Calculated properties

amorphous InGaZnO4 cooled from the melt at 3 K/ps, O atom (of a hydroxyl; neighbours Ga at 1.93 Å (which has 4 O), In at 2.25 Å (5 O), Zn at 2.27 Å (4 O); H at 1.018 Å; 1.02 Å from the defect) at interstitial H (charge -1; as a hydroxyl; nearest metals Zn at 2.4 Å, Ga at 2.5 Å, In at 2.6 Å, In at 2.7 Å and Zn at 3.0 Å)
functional: LAK ΔSCF on r2SCAN geometries
remark: a learned potential made the glass; it may ionize in a larger cell; metals trap two of the electrons, and in HSE06 such forms are almost never as stable as charge +1; includes a lasting rearrangement of the glass; without the cell's charged background, about 0.2 eV higher per unit of positive charge
core-level O 1s binding-energy shift (relative to its element's mean in the defect-free film): 1.48 eV